First-principles data

mBEEF gives CaNiSi2 [Cmcm, #63] a DOS within ~0.2 eV of EF of 0.383 states/eV per atom.

LDA predicts that a Mo2CoNiSi2(11-20) slab [R3m, #160] (7.7 Å thick film) has a DOS within ~0.2 eV of EF of 0.946 states/eV per atom.

r2SCAN gives an YZnGa3(100) slab [I4mm, #107] (10.4 Å thick film) a DOS within ~0.2 eV of EF of 0.250 states/eV per atom.

HSE06 gives PtCu4 [I4/m] a DOS within ~0.2 eV of EF of 0.233 states/eV per atom.

vdW-DF3-opt1 gives a (10-10) film of Ti3Ni3GeSi2 (around 10 Å in thickness, indices relative to the ordered structure's axes, outermost Si exchanged for Pb) a DOS within ~0.2 eV of EF of 0.837 states/eV per atom.

r2SCAN gives a VO(001) slab [P4/nmm, #129] (17.9 Å thick film) a DOS within ~0.2 eV of EF of 0.790 states/eV per atom.

r2SCAN predicts that a MgIrZn(110) slab [I4mm, #107] (8.9 Å thick film) has a DOS within ~0.2 eV of EF of 0.537 states/eV per atom.

r²SCAN+D3(BJ)-ATM predicts that an ordered Sr2.5Ca0.5Zn2(110) slab [P4/mmm, #123] (10.9 Å thick film) has a DOS within ~0.2 eV of EF of 0.951 states/eV per atom.

r2SCAN predicts that the (010) surface of TiNiAl6 [C2/m] (9.8 Å film) has a DOS within ~0.2 eV of EF of 0.532 states/eV per atom.

HSE06 predicts that a Ti2BN(100) slab [Cmcm, #63] (4.7 Å thick film) has a DOS within ~0.2 eV of EF of 0.461 states/eV per atom.

r²SCAN-L gives LaPdZnGa2 [I-4m2, #119] a DOS within ~0.2 eV of EF of 0.660 states/eV per atom.

PBEsol predicts that a (11-20) film of MgSn2As2 (slab thickness of about 8 Å, surface indexed in the ordered cell) has a DOS within ~0.2 eV of EF of 0.182 states/eV per atom.

PBEsol predicts that a Ta4VMn5(101) slab [P4/mmm, #123] (11.7 Å thick film) has a DOS within ~0.2 eV of EF of 0.734 states/eV per atom.

r2SCAN gives the (11-20) surface of UCu2P2 [P-3m1] (3.8 Å film) a DOS within ~0.2 eV of EF of 0.505 states/eV per atom, a spin polarization around the Fermi energy of 44.54 % and a largest local spin magnetic moment μ_spin of 2.167 Bohr magnetons.

HSE06 gives the (0001) surface of Mg2Sc2Ag3 [R-3m] (21.3 Å film) a DOS within ~0.2 eV of EF of 0.523 states/eV per atom.

OFR2 predicts that an AgZn4(001) slab [Immm, #71] (20.4 Å thick film) has a DOS within ~0.2 eV of EF of 0.345 states/eV per atom.

PBEsol predicts that an ordered In0.8Ga0.2Te(010) slab [Immm, #71] (6.1 Å thick film) (remark: doubtful) has a DOS within ~0.2 eV of EF of 0.303 states/eV per atom.

r²SCAN+rVV10 predicts that the (0001) surface of Ti3Nb2Al2 [R-3m] (13.3 Å film) has a DOS within ~0.2 eV of EF of 1.097 states/eV per atom.

SG4 gives a Sc3NiAl5(10-10) slab [P-62m, #189] (17.3 Å thick film) a DOS within ~0.2 eV of EF of 0.596 states/eV per atom.

r²SCAN+rVV10 gives the (11-20) surface of Co2PtNiCu4 [P3m1] (3.8 Å film) a DOS within ~0.2 eV of EF of 0.581 states/eV per atom, a spin polarization around the Fermi energy of -47.59 % and a largest local spin magnetic moment μ_spin of 2.114 Bohr magnetons.

PBEsol gives a Pd3Sn4(10-11) slab [R-3m, #166] (3.7 Å thick film) a DOS within ~0.2 eV of EF of 0.550 states/eV per atom.

vdW-DF3-opt2 predicts that a (100) film of ordered Hf0.5Zr0.5Zn2 (approximately 8 Å in thickness, {11-20}-oriented in the parent hexagonal frame, mercury in place of the outermost zinc) has a DOS within ~0.2 eV of EF of 0.760 states/eV per atom.

r2SCAN predicts that an In3Sn(100) slab [I4/mmm, #139] (4.7 Å thick film) (remark: doubtful) has a DOS within ~0.2 eV of EF of 0.475 states/eV per atom.

r²SCAN+rVV10 gives a MoRu2Ni2(110) slab [I4mm, #107] (5.5 Å thick film) a DOS within ~0.2 eV of EF of 1.208 states/eV per atom.

optB88-vdW gives a (11-20) film of HfZrBiSb (around 10 Å in thickness) a DOS within ~0.2 eV of EF of 0.669 states/eV per atom.

rMS-RPBEl predicts that a Hf2NbCN2(110) slab [I4mm, #107] (4.5 Å thick film) has a DOS within ~0.2 eV of EF of 0.444 states/eV per atom.

PBEsol predicts that a Ca4Pd2N(100) slab [I4/mmm, #139] (7.0 Å thick film) (remark: doubtful: the k-mesh, or the interpolation on it, may be too coarse) has a DOS within ~0.2 eV of EF of 0.360 states/eV per atom.

HSE06 gives the (100) surface of TaW4Mo4 [I4/mmm] (9.5 Å film) (remark: doubtful) a DOS within ~0.2 eV of EF of 0.549 states/eV per atom.

TM gives a NbPtGe(001) slab [Pnma, #62] (3.7 Å thick film) a DOS within ~0.2 eV of EF of 0.783 states/eV per atom.

HISS predicts that the (001) surface of MoAl2 [Cmcm] (7.3 Å film) has a DOS within ~0.2 eV of EF of 0.445 states/eV per atom.

BLYP predicts that a Ti3AuAl2(010) slab [Cmmm, #65] (11.7 Å thick film) has a DOS within ~0.2 eV of EF of 1.256 states/eV per atom.

PBEsol gives a Zr6AlAs2(10-10) slab [P-62m, #189] (6.3 Å thick film) a DOS within ~0.2 eV of EF of 1.425 states/eV per atom.